Simulation summary

[r2SCAN meta-GGA] Cr8C7P in C2: mean nearest-neighbour (NN) distance of phosphorus for a coordination number of 9 = 2.222 Å, mean nearest-neighbour (NN) distance of carbon for a coordination number of 9 = 2.167 Å